amorphous hafnium zirconium magnesium oxynitride (Hf0.8Zr0.11Mg0.09O1.057N0.569)
functional: r2SCAN meta-GGA
remark: a learned potential made the glass
total dielectric constant (electronic + ionic): 23.3

a-SnO2-SiO2-Ga2O3-In2O3 (molar ratio 71.1:17.8:5.6:5.6)
functional: r2SCAN meta-GGA
remark: a learned potential made the glass
total dielectric constant (electronic + ionic): 12.9